DFT results

compound & space group & system & functional & remark & isotropic ²⁹Si hyperfine coupling a [MHz] & axial ²⁹Si hyperfine coupling b (A∥ = a + 2b) [MHz] \\
\hline
β-silicon nitride & #176 & Tc at the Si position, charge +1, spin 1, about Cs symmetry, nucleus: Si with 4 N at 1.71 to 1.75 Å, 2.95 Å from the atom with the most spin & r²SCAN on HSE06 geometries & the isotropic part lacks core polarization & -18.1 & -1.38 \\